First-principles data

orthorhombic aluminium vanadate [Cmcm, orthorhombic] / r2SCAN / elastic constant C11: 313 GPa / elastic constant C12: 109 GPa / elastic constant C13: 59.0 GPa / elastic constant C22: 182 GPa / elastic constant C23: 52.9 GPa / elastic constant C33: 203 GPa
Fe3In2S2 [R-3m] / r2SCAN / elastic constant C11: 137 GPa / elastic constant C12: 35.0 GPa / elastic constant C13: 27.2 GPa / elastic constant C33: 85.3 GPa / elastic constant C44: 37.2 GPa / elastic constant C14: -6.2 GPa
monoclinic C₁₂H₁₀Br₂ [C2/c, monoclinic] / r2SCAN+rVV10 / elastic constant C11: 43.0 GPa / elastic constant C12: 2.8 GPa / elastic constant C13: 6.0 GPa / elastic constant C22: 17.6 GPa / elastic constant C23: 10.3 GPa / elastic constant C33: 21.8 GPa
tetragonal Ta₄Zr₃ [I4/mmm, tetragonal] / r2SCAN / elastic constant C11: 206 GPa / elastic constant C12: 88.7 GPa / elastic constant C13: 102 GPa / elastic constant C33: 180 GPa / elastic constant C44: 53.1 GPa / elastic constant C66: 53.0 GPa
RbGdP4O12 [P21/c] / r2SCAN / elastic constant C11: 95.5 GPa / elastic constant C12: 40.2 GPa / elastic constant C13: 34.8 GPa / elastic constant C22: 105 GPa / elastic constant C23: 51.2 GPa / elastic constant C33: 111 GPa
monoclinic Zr(C₂O₄)(OH)₂ [C2/c, monoclinic] / r2SCAN / elastic constant C44: 21.4 GPa / elastic constant C55: 61.3 GPa / elastic constant C66: 31.5 GPa / elastic constant C15: 57.0 GPa / elastic constant C25: 15.9 GPa / elastic constant C35: 3.2 GPa
hexagonal WSc₆Sb₂ [P6̄2m, hexagonal] / r2SCAN / elastic constant C11: 140 GPa / elastic constant C12: 52.3 GPa / elastic constant C13: 49.7 GPa / elastic constant C33: 114 GPa / elastic constant C44: 59.0 GPa
cubic PdCo₄Se₈ [F4̄3m, cubic] / r2SCAN / elastic constant C11: 93.1 GPa / elastic constant C12: 65.9 GPa / elastic constant C44: 32.6 GPa